At the r²SCAN+rVV10 level, an N atom (bonded to 2 C and Al, and to Ru of the surface; one of 3 alike) of intact adsorbed Al(NMe2)3 on adsorbate-free Ru (0001) facet (at a coverage of 0.99/nm²) shows a N-C bond distance of 1.47 Å, a N-Al bond distance of 1.90 Å, an adsorbate–surface N–Ru bond length of 2.28 Å and a Δz above the uppermost heavy atom of the adsorbate-free surface of 2.4 Å.

At the r²SCAN+rVV10 level, an N atom (bonded to 2 C and Ga; accepting an H bond from O; one of 2 alike) of intact adsorbed Ga(NMe2)3 on OH-terminated α-cristobalite SiO$_2$(101) bearing 4.9 single Si–OH groups per square nanometer (at a coverage of 0.61/nm²) (remark: at best metastable, as a reacted form is lower) shows a N-C bond distance of 1.46 Å, a N-Ga bond distance of 1.88 Å, an accepted H-bond length (H···acceptor, O donor) of 1.53 Å and a Δz above the uppermost heavy atom of the adsorbate-free surface of 1.8 Å.

At the r²SCAN+rVV10 level, an N atom (bonded to 3 C, and to Hf of the surface) of intact adsorbed NMe3 on amorphous HfO2 with 6.7 OH per nm² (coverage 0.84 per nm²) (remark: one small patch, and a learned potential made the glass) shows a N-C bond distance of 1.47 Å, an adsorbate–surface N–Hf bond length of 2.56 Å and a Δz above the uppermost heavy atom of the adsorbate-free surface of -1.0 Å.